r2SCAN meta-GGA predicts that Y3Sc2Ge3 (Cm) has a spin polarization of the current (negative for minority spin) of 41 %, a smallest unscreened plasma frequency for any polarisation direction of 1.39 eV, a largest plasma energy ħω_p along any direction of 1.57 eV, a ρλ product of 46.8 10⁻¹⁶ Ω m², a best-axis resistivity scaling figure of merit ρ_0 × λ of 37.0 10⁻¹⁶ Ω m² and a (ρλ)_max (worst axis) of 58.4 10⁻¹⁶ Ω m². r2SCAN meta-GGA predicts that BaInNdO4 (Cmcm) (remark: 4f moments left out) has a net spin moment of 0.00 Bohr magnetons per atom. PBE, from the Fermi surface gives Ag2Bi2Sr (P4/nmm) a ⟨ω_p⟩ of 3.85 eV. a learned potential, on a structure that the potential relaxed and DFT didn't predicts that LaPd2Zn2 (I4/mmm) has a MLIP-relaxed volume (no DFT relaxation) of 19.16 Å³/atom, a formation energy from a machine-learning potential on its own relaxed structure without DFT relaxation of -0.665 eV atom⁻¹ and a machine-learned force field energy above the hull of competing phases (MLFF-optimised geometry, not optimised by DFT) of 49 meV atom⁻¹. r2SCAN meta-GGA gives Hf2SbTi (I-4) a net spin moment of 0.00 Bohr magnetons per atom. DFT (PBEsol) gives B2Pd3Sr (P6/mmm) a mean atomic volume of 14.0 Å³/atom. r2SCAN with independent particles and HSE06's gap, at 589 nm gives KPO3 (P21/c) (gap: HSE06, wavelength: 589, thickness: 500) a sub-direct-gap refractive index n(589 nm) of 1.54 and a refractive-index anisotropy Δn at 589 nm (when below the direct energy gap) of 0.022. r2SCAN+rVV10 gives NaO3RbSe (P63mc) a mean atomic volume of 16.5 Å³/atom. r2SCAN meta-GGA predicts that MgIrZn2 (Fm-3m) has a formation enthalpy of -0.30 eV atom⁻¹. r2SCAN+rVV10 gives BiLaO2Te (I4mm) a formation enthalpy of -2.16 eV atom⁻¹. r2SCAN meta-GGA gives B3K2NaO6 (C2/c) (remark: without LO-TO splitting) a highest Γ-point phonon frequency of 1557 1/cm. r2SCAN meta-GGA gives N3TaZn2 (Cmc21) a formation enthalpy of -0.69 eV atom⁻¹.